DFT results

## zinc-blende CdSe, constrained to the HgSe lattice
PBE0 results
calculated lowest direct bandgap: 2.067 eV
observed: unstrained CdSe (zincblende, F-43m): band gap = 1.67 eV

## monoclinic GeSiN2O in Cc, #9, at 2 GPa
PBE0 results
calculated lowest direct bandgap: 6.083 eV

## rock-salt CsF in Fm-3m, #225
DFT (LDA) results
calculated lowest direct bandgap: 5.432 eV

## TiSi2O6 in C222, on the lattice of GeSi2O6
RPBE results
calculated lowest direct bandgap: 4.633 eV